| crystal | symmetry | system | method | maximum host-atom displacement [Å] |
|---|---|---|---|---|
| Cs2BeO2 | C2/m | neutral H interstitial (H_{i}), 30-atom host supercell | DFT-r2SCAN | 0.556 |